DFT results

1. an O vacancy with added 2 H near the interface of orthorhombic Hf0.5Zr0.5O2(100) on amorphous SiO2, 0.3 Å into the orthorhombic Hf0.5Zr0.5O2 from interface 1: TASK (remark: one site in one model; its depth differs with its charge; the same calculation in HSE06 missed its lab check) transition level above valence band of orthorhombic Hf0.5Zr0.5O2 (+2/0) 3.51 eV